Q: What does the relaxation of a second structure type (r²SCAN) give for MgTiN2 (space group R-3m, #166)?
A: The DFT band gap change on transformation to the chalcopyrite structure is 1.97 eV and the volume change on transformation to the chalcopyrite structure is 27.7 %.

Task: estimate the the relaxation of a second structure type (r²SCAN+rVV10) result for HgGeTe2 (space group R-3m, #166).
Answer: DFT band gap change on transformation to the chalcopyrite structure 0.15 eV and volume change on transformation to the chalcopyrite structure 33.3 %